DFT results

PBE+D3(BJ) gives Zn2PBr (R3m) a lowest optical phonon at the zone centre (negative if imaginary) of 47.56 cm⁻¹.